Si-I, defect pair of oxygen at an interstitial site and oxygen at an interstitial site, Cs-symmetric defect, net charge 0; PBEsol at r2SCAN's lattice; mean O–Si distance (one O of the defect pair to 2 Si neighbours, 64-site cell, 1 k-point): 1.653 Å; average O–Si bond length (2 bonds) for the second of the defect's two O atoms (64-site supercell, single k-point): 1.661 Å